First-principles data

formula & space group & theory & formation energy [eV/atom] \\
\hline
Ag2 Cd1 Mg3 & P4/mmm & PBEsol & -0.21 \\